MACE-MPA-0+D3(BJ) (machine-learned potential) run on Ba2LaO6Ta (space group R-3, rhombohedral) finished: E_form = -3.33 eV per atom
GGA-PBE run on Mg5ZnO6 (space group Amm2) (remark: doubtful: it includes the strain energy of another functional's geometry) finished: E_form = -2.45 eV per atom
GGA-PBEsol run on AlAs2FeS6 (space group R3m, rhombohedral) finished: E_form = -0.23 eV per atom
LDA run on ordered Zr0.5Ti0.5NI (space group Pmm2, orthorhombic) finished: E_form = -1.67 eV per atom
GGA-PBEsol run on KCu4In6 (space group P-6m2) finished: E_form = -0.02 eV per atom
BLYP run on ordered Ba0.5Ca0.5ZrO3 (space group Amm2, orthorhombic) finished: E_form = -3.50 eV per atom
GGA-PBEsol run on O6Si2Ti (space group C222, orthorhombic) finished: E_form = -2.92 eV per atom
SevenNet-0 (machine-learned potential) run on MgMn3Se4 (space group P-4m2, tetragonal) finished: E_form = -0.60 eV per atom
r²SCAN run on zirconium monosilicide (space group Cmmm, orthorhombic) finished: E_form = -0.56 eV per atom [experiment: ZrSi (phase not stated): formation enthalpy = -35.4 kcal/mol, or -0.768 eV/atom (298 K)]
GGA-PBEsol run on RhPtGa2 (space group P4/mmm) finished: E_form = -0.59 eV per atom
GGA-PBEsol run on ordered Hf0.25Zr0.75N (space group P-3m1, trigonal), P-3m1 order with 25% unlike pairs finished: E_form = -1.93 eV per atom
r²SCAN run on N3Nb2Ta (space group C2/m, monoclinic) finished: E_form = -1.33 eV per atom
PBE+D3(BJ) run on ordered In2CTe0.5Se0.5 (space group R3m, rhombohedral) finished: E_form = 0.44 eV per atom
vdW-DF-cx run on yttrium scandate (space group R32, rhombohedral) finished: E_form = -3.79 eV per atom
PET-OMat-S (machine-learned potential) run on As2In4NP (space group P1, triclinic), P1 order with 58% unlike pairs finished: E_form = -0.06 eV per atom
GGA-PBE run on La3N3O4Ti2 (space group Immm, orthorhombic) finished: E_form = -2.48 eV per atom
LDA run on PbTe3Ti (space group Amm2, orthorhombic) finished: E_form = -0.27 eV per atom
GGA-PBEsol run on Si2TaTi (space group Cmmm, orthorhombic) finished: E_form = -0.45 eV per atom
GGA-PBEsol run on PtNi2 (space group Immm) finished: E_form = -0.06 eV per atom
GGA-PBE run on YAlO3 (space group R-3c) finished: E_form = -3.26 eV per atom [experiment: YAlO3 (perovskite, Pnma): formation enthalpy = -1813.4 kJ/mol (298 K)]
SevenNet-l3i5+D3(BJ) (machine-learned potential) run on AsIMg2 (space group R3m, rhombohedral) finished: E_form = -0.74 eV per atom
PET-MAD-S 1.6 (machine-learned potential) run on CGeSi4 (space group Imm2, orthorhombic) finished: E_form = 0.25 eV per atom
SevenNet-0 (machine-learned potential) run on AlEuGa3 (space group I4mm, tetragonal) finished: E_form = -0.43 eV per atom
GGA-PBE run on CuMg4S5 (space group I4/mmm, tetragonal) finished: E_form = -1.18 eV per atom